La₂CuSi (Amm2)
functional: N12
energy of formation: -0.52 eV/atom

TiGe₂ (I4/mmm)
functional: RPA@r2SCAN
energy of formation: -0.20 eV/atom